DFT (r2SCAN) run on LiCu2P2 (I4/mmm) finished: shear modulus = 40.8 GPa, Young's modulus = 108 GPa, Poisson ratio = 0.32, density = 4.61 g/cm³, hydrostatic bulk modulus = 97.6 GPa, universal anisotropy index = 1.9